{"formula": "CuSbPCl", "sg": "P3m1, #156", "case": "two-dimensional structure, 1 layer", "xc": "HSEsol", "remark": "doubtful", "E_vac − E_CBM [eV]": 5.67}